DFT results

Calculations on the reaction O2* → 2 O* on Ru(0001) precovered with 1.3 chd per nm² (1.59 nm² cell, chd: 1,3-cyclohexadiene) with rev-vdW-DF2 (remark: the search may have missed a lower arrangement of the layer; the saddle is mainly another motion than the bond's breaking) yield a O-O distance in the transition state (breaking bond) of 1.46 Å, a magnitude of the transition state's imaginary frequency (rigid slab) of 89 cm-1, a net Bader charge on the adsorbate in the transition state of -0.91 e and a zero-point correction to the forward barrier of -0.01 eV.